Calculated properties

According to HISS, a neutral Sr-on-La antisite (site 1 of 2) in Sr₃La₃Si₄ (space group C2, no. 5) (30 atoms/cell) has a density of electronic states g(E) within roughly 0.4 eV on either side of the Fermi level of 0.490 states/eV per atom.

According to r²SCAN+SOC, Sc₂Ir₃Zn(112̄0) surface (space group P3̄m1, no. 164) (13.3 Å thin film) has a density of electronic states g(E) within roughly 0.2 eV on either side of the Fermi level of 0.500 states/eV per atom.

According to rSCAN, LiZrAu₄ (space group F4̄3m, no. 216) has a density of electronic states g(E) within roughly 0.4 eV on either side of the Fermi level of 0.592 states/eV per atom.

At the MACE-MPA-0+D3(BJ) (machine-learned potential) level, a neutral vacancy on the O sublattice (site 3 of 4) in ScAgP₂O₇ (space group C2, no. 5) (33-atom supercell, elemental reference states) shows a formation energy E_f of 4.88 eV.

At the SG4 level, the (101) surface of Rh5AgIn4 (space group P4/mmm) (12.5 Å film) (remark: doubtful: it includes the strain energy of another functional's geometry) shows a surface energy of 2.07 J m⁻².

At the TM level, Ga-site Ge in AuGa₂Se₄ (space group P4̄2m, no. 111) (substitution level 1/8) shows a density of electronic states g(E) within roughly 0.4 eV on either side of the Fermi level of 0.432 states/eV per atom.

According to PBEsol, a neutral Se-on-Sn antisite in SnGe₄S₂Se₃ (space group R3m, no. 160) (40 atoms/cell) has a theoretical ε(lowest unoccupied) − ε(highest occupied) of 0.000 eV.

According to PBEsol, the (100) surface of Rb2MnHgCl6 (space group Fm-3m) (14.4 Å film) (remark: not the ground state) has a surface energy of 0.21 J m⁻².